Computed values

monoclinic hafnium oxide [P2_1/c], Co_i diffusion, path: the lowest for long-range travel within one plane, charge 0 / r²SCAN (remark: not checked against measurements) / E_mig 2.14 eV
NiAl [Pm-3m], Ru migration by the vacancy mechanism, on Ni's site, paired with a vacancy of Ni / RPBE on r2SCAN geometries (remark: not checked against measurements; activation energies built on it missed their lab check) / activation energy for migration in three dimensions 3.19 eV / highest saddle-point energy for solute jumps, relative to the most stable solute–vacancy pair 3.19 eV